At the rev-vdW-DF2 level, (CH3)3CN* on the Mo/N-terminated β-Mo2N(001) surface shows a shortest N-Mo distance (adsorbate N, surface Mo) of 2.25 angstrom, a C–C bond distance in the adsorbate of 1.53 angstrom and an internal C-N bond length of the adsorbate of 1.51 angstrom.

At the rev-vdW-DF2 level, (CH3)3CN on Cl-precovered Mo(110) (7.1 Cl/nm²) (simulation cell of 1.12 nm² in the surface plane) shows a shortest N-Mo distance (adsorbate N, surface Mo) of 2.10 angstrom, a longest C-C bond length in the adsorbate of 1.54 angstrom and an internal C-N bond length of the adsorbate of 1.51 angstrom.